With DFT-HSE06, we obtain for Lu₆Y₅AgO₁₈ [No. 2] a theoretical band gap of 1.96 eV.